Crystal  System  Functional  Remark  Surface energy (mean of both faces, relative to the equally strained crystal) [J/m²]  Energy relative to the bulk monoclinic (P21/c) phase without strain [meV per cation]  Magnitude of the difference between its faces' vacuum levels [eV]
c-HfO$_2$ (111) slab in vacuum (Fm-3m, 5 cation layers)  at -3% biaxial strain, bare, held to its symmetry  r2SCAN on r2SCAN+rVV10 geometries  not checked against measurements; keeps its phase only while its symmetry is held  0.77  504.9  0.00